{"compound": "zinc blende ZnO with Ce on 2.08% of the cation sites and compensating vacancies on 2.08% of the cation sites", "system": "stress-free, one quasi-random Zn46CeO48 cell", "method": "r2SCAN+rVV10", "remark": "not checked against measurements", "lattice constant a [Å]": 4.540}